First-principles data

We ran r2SCAN on the (001) surface of CaAuGa [Pnma] (ending in Ca over Au) and found that its tensile surface stress τ averaged over in-plane directions is 0.9 N/m.
When the (010) surface of Ba3Pd2Sb4 [C2/m] (ending in Ba3Pd2Sb4 over Ba3Pd2Sb4) is calculated with r2SCAN+rVV10, the tensile surface stress τ averaged over in-plane directions is 0.1 N/m.
We ran r2SCAN on a molybdenum trioxide(010) slab [Cmcm, #63] (outermost layer 2 O, subsurface Mo) and found that its tensile surface stress τ averaged over in-plane directions is 1.6 N/m.
When a Zr5Mo(001) slab [C2/m, #12] (outermost layer half a plane of Zr, subsurface Zr and Zr) is calculated with r2SCAN, the tensile surface stress τ averaged over in-plane directions is 1.1 N/m.